First-principles data

orthorhombic La2ZnSnS5 [Cmc21] was studied in r2SCAN shifted to the HSE06 gap, where its calculated absorption onset relative to the band gap equals 0.60 eV, its photon energy hν at the 10 per micron onset of direct absorption equals 2.54 eV, its direct contribution to the absorption coefficient at 589 nm equals 2.0 per μm and its ideal solar cell efficiency η (thickness L = 0.5 μm, direct absorption) equals 18.2 %.
Within r2SCAN+rVV10 shifted to the HSE06 gap, beta-Al2Te3 is found to have a calculated absorption onset relative to the band gap of 0.33 eV, a photon energy hν at the 10 per micron onset of direct absorption of 3.04 eV, a direct contribution to the absorption coefficient at 589 nm of 0.00 per μm and an ideal solar cell efficiency η (thickness L = 0.5 μm, direct absorption) of 7.3 %.
Within r2SCAN+rVV10 shifted to the HSE06 gap, C12H8CuIN4 [P-1] is found to have a calculated absorption onset relative to the band gap of 0.10 eV, a photon energy hν at the 10 per micron onset of direct absorption of 3.15 eV, a direct contribution to the absorption coefficient at 589 nm of 0.00 per μm and an ideal solar cell efficiency η (thickness L = 0.5 μm, direct absorption) of 12.5 %.
Within r2SCAN shifted to the HSE06 gap, TlHgAs3S6 [P21/c] is found to have a calculated absorption onset relative to the band gap of 0.19 eV, a photon energy hν at the 10 per micron onset of direct absorption of 3.18 eV, a direct contribution to the absorption coefficient at 589 nm of 0.00 per μm and an ideal solar cell efficiency η (thickness L = 0.5 μm, direct absorption) of 10.4 %.
hexagonal Ca2Mg2CuP3 [P63/mmc] was studied in r2SCAN shifted to the HSE06 gap, where its calculated absorption onset relative to the band gap equals 1.13 eV, its photon energy hν at the 10 per micron onset of direct absorption equals 2.83 eV, its direct contribution to the absorption coefficient at 589 nm equals 0.00 per μm and its ideal solar cell efficiency η (thickness L = 0.5 μm, direct absorption) equals 6.9 %.
Within r2SCAN+rVV10 shifted to the HSE06 gap, monoclinic LaAgSe2 [Pm] is found to have a calculated absorption onset relative to the band gap of 0.91 eV, a photon energy hν at the 10 per micron onset of direct absorption of 2.31 eV, a direct contribution to the absorption coefficient at 589 nm of 6.3 per μm and an ideal solar cell efficiency η (thickness L = 0.5 μm, direct absorption) of 8.4 %.
Within r2SCAN+rVV10 shifted to the HSE06 gap, monoclinic Tl2Cd(TeO3)2 [C2/m] is found to have a calculated absorption onset relative to the band gap of 0.61 eV, a photon energy hν at the 10 per micron onset of direct absorption of 3.73 eV, a direct contribution to the absorption coefficient at 589 nm of 0.00 per μm and an ideal solar cell efficiency η (thickness L = 0.5 μm, direct absorption) of 4.4 %.
Within r2SCAN shifted to the HSE06 gap, orthorhombic Ca2BiZnO5 [Cmc21] is found to have a calculated absorption onset relative to the band gap of 0.35 eV, a photon energy hν at the 10 per micron onset of direct absorption of 1.28 eV, a direct contribution to the absorption coefficient at 589 nm of 0.25 per μm and an ideal solar cell efficiency η (thickness L = 0.5 μm, direct absorption) of 16.8 %.
Within r2SCAN+rVV10 shifted to the HSE06 gap, tetragonal BiF4 [I4/mmm] is found to have a calculated absorption onset relative to the band gap of 0.44 eV, a photon energy hν at the 10 per micron onset of direct absorption of 2.83 eV, a direct contribution to the absorption coefficient at 589 nm of 0.00 per μm and an ideal solar cell efficiency η (thickness L = 0.5 μm, direct absorption) of 5.8 %.
Within r2SCAN shifted to the HSE06 gap + spin-orbit coupling, rhombohedral LaMg3Bi3 [R-3] is found to have a calculated absorption onset relative to the band gap of 0.36 eV, a photon energy hν at the 10 per micron onset of direct absorption of 1.26 eV, a direct contribution to the absorption coefficient at 589 nm of 39 per μm and an ideal solar cell efficiency η (thickness L = 0.5 μm, direct absorption) of 13.8 %.
monoclinic KMgSbTe3 [P21/m] was studied in r2SCAN+rVV10 shifted to the HSE06 gap, where its calculated absorption onset relative to the band gap equals 0.34 eV, its photon energy hν at the 10 per micron onset of direct absorption equals 2.03 eV and its ideal solar cell efficiency η (thickness L = 0.5 μm, direct absorption) equals 20.4 %.
orthorhombic SrS3 [Aea2] was studied in r2SCAN+rVV10 shifted to the HSE06 gap, where its calculated absorption onset relative to the band gap equals 0.43 eV, its photon energy hν at the 10 per micron onset of direct absorption equals 3.36 eV, its direct contribution to the absorption coefficient at 589 nm equals 0.42 per μm and its ideal solar cell efficiency η (thickness L = 0.5 μm, direct absorption) equals 14.1 %.